First-principles data

triclinic Ta<sub>8</sub>Nb<sub>2</sub>C<sub>5</sub> (P-1)
functional: rev-vdW-DF2
electronic density of states near the Fermi level (within about 0.4 eV): 0.318 states/eV per atom

full-Heusler HfNi<sub>2</sub>Sn (Fm-3m), scandium-on-hafnium substitution, 1/8 substitution
functional: DFT-HSE06
electronic density of states near the Fermi level (within about 0.4 eV): 0.331 states/eV per atom